Calculated properties

| crystal | space group | system | theory | remark | specific surface energy [J m-2] |
|---|---|---|---|---|---|
| Be1 Te2 Zn1 | I$\bar{4}$2d | (110) surface plane, d$_{slab}$ = 6.2 Å | TM | doubtful: it includes the strain energy of another functional's geometry | 0.5 |
| Mg2 Ni1 O3 | P$\bar{3}$m1 | (11$\bar{2}$0) surface plane, d$_{slab}$ = 6.0 Å | rigid-ion Morse (force field) | - | 2.0 |